| crystal | symmetry | case | method | directionally averaged hole effective mass (harmonic mean) [mₑ] |
|---|---|---|---|---|
| AgCuSbO3 | Pc, No. 7 | - | AM05 | 2.824 |
| In3GaTe4 | - | sheet, +0.75% uniaxial strain along a shortest lattice vector | LDA | 2.828 |